Calculated properties

r2SCAN+rVV10 run on adsorbate-free Rh(111), surface Rh atom (bonded to 9 Rh, and to Br of the adsorbate; level with the adsorbate-free surface's top heavy atom; one of 6 alike) beside reacted Br2 (split into 2 × Br (on Rh)), surface coverage 1.01 nm⁻² (remark: other products may be lower) finished: shortest Rh–Rh bond length = 2.66 Å, largest bonded Rh–Rh distance = 2.74 Å, d(Rh–Br_ads) = 2.53 Å